Calculated properties

1. SrAlSi (I41md): r2SCAN meta-GGA bulk resistivity at room temperature 70 μΩ-cm